MoTaSSe3 (P3m1) by HSE06+D3(BJ) -> density of states within about 0.4 eV of the Fermi level 0.286 states/eV per atom
PtPd8As2 (P-1) by r²SCAN -> density of states within about 0.4 eV of the Fermi level 0.641 states/eV per atom
luzonite Cu3AsS4, In dopant on a Cu site (site 1 of 2), sublattice concentration 1/12 by GGA-PBEsol -> density of states within about 0.4 eV of the Fermi level 0.324 states/eV per atom
triiron tetraoxide (Fd-3m), Zr dopant on a Fe site (4-fold site), x_Zr = 4.17% by TASK -> density of states within about 0.4 eV of the Fermi level 0.483 states/eV per atom, spin polarisation near the Fermi level -100 %, net spin moment of the cell 106 μB, largest spin moment on one atom 4.222 μB
Ru2Ir9Co (P4/mmm), Ga substituting for Co, 1 in 4 by GGA-PBEsol -> density of states within about 0.4 eV of the Fermi level 0.934 states/eV per atom, spin polarisation near the Fermi level 0.20 %
C15 TaV2 (Fd-3m), Sb substituting for V, 1 in 16 by GGA-PBEsol -> density of states within about 0.4 eV of the Fermi level 0.940 states/eV per atom
Ag2Ca3Ge4 (C2/m) by optB88-vdW (remark: doubtful: the result may owe much to the strain of another method's geometry) -> density of states within about 0.4 eV of the Fermi level 0.372 states/eV per atom
triclinic cupric tungstate (P-1), Nb dopant on a W site, sublattice concentration 1/4 by GGA-PBEsol (remark: not the ground state; doubtful: the moment doesn't fit the electron count, so bands are partly filled on this k-mesh) -> density of states within about 0.4 eV of the Fermi level 0.256 states/eV per atom, spin polarisation near the Fermi level 3.02 %, net spin moment of the cell 2.837 μB, largest spin moment on one atom 0.535 μB
Al5W (P6_322), Re dopant on an Al site (site 2 of 3), x_Re = 10% by SCAN+rVV10 -> density of states within about 0.4 eV of the Fermi level 0.339 states/eV per atom
AlRu4Hf3 (R-3m), W dopant on a Hf site (14-fold site), sublattice concentration 1/12 by OFR2 -> density of states within about 0.4 eV of the Fermi level 0.305 states/eV per atom
MoHfCN (P31m), Bi dopant on a Mo site (3-fold site), sublattice concentration 1/9 by r2SCAN+SOC -> density of states within about 0.4 eV of the Fermi level 0.301 states/eV per atom
C54 TiSi2 (Fddd), K substituting for Ti, 12.5% K by HISS -> density of states within about 0.4 eV of the Fermi level 0.278 states/eV per atom
CuPt4 (C2/m), Fe dopant on a Cu site, sublattice concentration 1/6 by GGA-PBEsol (remark: doubtful: the average over energy may be far from the value at the Fermi level itself, and can even change the other way) -> density of states within about 0.4 eV of the Fermi level 1.107 states/eV per atom
Ru3NbSi2 (P4/mmm) by GGA-PBEsol (remark: doubtful) -> density of states within about 0.4 eV of the Fermi level 0.530 states/eV per atom
nickel diphosphide (Pnnm), Co dopant on a Ni site, sublattice concentration 1/8 by r²SCAN -> density of states within about 0.4 eV of the Fermi level 0.176 states/eV per atom
ZnCs2F5 (P4/mmm), neutral vacant F site (5-fold site), 32-site supercell by HSE -> density of states within about 0.4 eV of the Fermi level 0.379 states/eV per atom
Ir3Ca5O12 (P-62m), Zr dopant on a Ca site (7-fold site), sublattice concentration 1/10 by HSE (remark: doubtful: the average over energy may be far from the value at the Fermi level itself, and can even change the other way) -> density of states within about 0.4 eV of the Fermi level 0.294 states/eV per atom
La4AsTe3 (I4/mmm), Cl dopant on a Te site (site 1 of 2), x_Cl = 16.7% by PBEsol+D3(BJ) -> density of states within about 0.4 eV of the Fermi level 0.630 states/eV per atom
MoNbAs3 (Cm) by HSE -> density of states within about 0.4 eV of the Fermi level 0.339 states/eV per atom
Mg5Sb (Cmmm), Mn dopant on a Mg site (site 2 of 3), sublattice concentration 1/30 by GGA-PBEsol -> density of states within about 0.4 eV of the Fermi level 0.423 states/eV per atom, spin polarisation near the Fermi level -4.50 %, net spin moment of the cell 3.59 μB, largest spin moment on one atom 3.755 μB
Al4Ag6Ni5Cu (Fmm2) by GGA-PBEsol -> density of states within about 0.4 eV of the Fermi level 0.498 states/eV per atom, shear modulus (Hill average) 44.07 GPa, Young's modulus (Hill average) 120.4 GPa, highest zone-centre vibration of the computed cell 322.5 cm⁻¹, energy of mixing from Cu3Ag3Al2 and Ni3Ag3Al2 in the Pmm2 structure -4.74 meV/atom, Poisson's ratio (Hill average) 0.366
TaTiO4 (P2/c) by r2SCAN+SOC -> density of states within about 0.4 eV of the Fermi level 0.285 states/eV per atom, largest spin moment on one atom 0.812 μB, largest orbital moment on one atom, in size 0.018 μB
Ti4ZnN2 (Cmcm), neutral N vacancy, 42-atom cell by SG4 -> density of states within about 0.4 eV of the Fermi level 0.531 states/eV per atom
Ga2CuBa8 (C2/m) by GGA-PBEsol -> density of states within about 0.4 eV of the Fermi level 1.007 states/eV per atom, shear modulus (Hill average) 8.71 GPa, Young's modulus (Hill average) 21.99 GPa, Poisson's ratio (Hill average) 0.262
Ni2Cu13 (P-1) by LDA -> density of states within about 0.4 eV of the Fermi level 0.419 states/eV per atom
Cu3Nb2O8 (P-1), Mo substituting for Nb, 1 in 4 by GGA-PBEsol (remark: not the ground state) -> density of states within about 0.4 eV of the Fermi level 0.288 states/eV per atom, spin polarisation near the Fermi level -44.50 %, net spin moment of the cell 4.961 μB, largest spin moment on one atom 0.565 μB
Au7Pd (Fm-3m), Ag dopant on an Au site (next to 12 Au), x_Ag = 3.57% by r²SCAN (remark: doubtful: the k-mesh, or the interpolation on it, may be too coarse) -> density of states within about 0.4 eV of the Fermi level 0.268 states/eV per atom
Co5La2B4 (Fmmm), Pt dopant on a Co site (site 1 of 3), sublattice concentration 1/15 by MS-PBEl -> density of states within about 0.4 eV of the Fermi level 0.464 states/eV per atom
Sn3Cu2Au (P-3m1), neutral Au self-interstitial, 36-site supercell by HSE -> density of states within about 0.4 eV of the Fermi level 0.255 states/eV per atom
Y4MnRe5Ni2Si8 (I-42m) by HSE (remark: doubtful: the cell isn't fully relaxed) -> density of states within about 0.4 eV of the Fermi level 0.428 states/eV per atom, spin polarisation near the Fermi level -1.72 %, largest spin moment on one atom 3.797 μB, energy of mixing from Y2Mn3NiSi4 and Y2Re3NiSi4 in the P-4m2 structure -8.797 meV/atom
inverse trirutile V2WO6, Au dopant on a W site, sublattice concentration 1/4 by r²SCAN -> density of states within about 0.4 eV of the Fermi level 0.298 states/eV per atom, spin polarisation near the Fermi level 91.59 %, net spin moment of the cell 11 μB, largest spin moment on one atom 1.493 μB
AlInSc (P-6m2), neutral vacant Al site, 36-site supercell by TM -> density of states within about 0.4 eV of the Fermi level 0.481 states/eV per atom